PbGa15RhSn7O40 (P1) by r²SCANh => net spin moment 0.00 μB per atom
HgTiTeO6 (R3) by DFT (r2SCAN) => net spin moment 0.00 μB per atom
Lu₃Y₃NiCuGe₄ (P2/c) by DFT (r2SCAN) (remark: the magnetic order is undecided) => net spin moment 0.12 μB per atom
CaIn(OH)S₂ (P-3m1) by HSE06+D3 => net spin moment 0.00 μB per atom
LuTi₃₀C₃₁ (R-3) by DFT (PBEsol) => net spin moment 0.00 μB per atom
Ni₂In₂O₇ (Fd-3m) by r²SCAN+U => net spin moment 0.00 μB per atom
Zn3(AsO4)2 (R3) by DFT (r2SCAN) => net spin moment 0.00 μB per atom
NiAl₆TiO₁₂ (R-3) by DFT (r2SCAN) => net spin moment 0.00 μB per atom
Ni₅CuGe₂ (I4/mmm) by DFT (r2SCAN) => net spin moment 0.00 μB per atom
CsNaLiBi (P-3m1) by r²SCAN+rVV10 => net spin moment 0.00 μB per atom
ordered Na₀.₅Li₀.₅La₂CoZnB (P4mm) by r²SCAN+rVV10 => net spin moment 0.02 μB per atom
Ba₃ZnO (Cmcm) by DFT (r2SCAN) => net spin moment 0.00 μB per atom
Ti₂Si (I4/mcm) by DFT (r2SCAN) => net spin moment 0.00 μB per atom
AuPO3 (C2/c) by r²SCAN+rVV10 => net spin moment 0.00 μB per atom
Mo₃(OH)I₅ (C2/c) by DFT (r2SCAN) => net spin moment 0.00 μB per atom
Hf6Ga2Pb3C3 (P-3m1) by DFT (r2SCAN) => net spin moment 0.00 μB per atom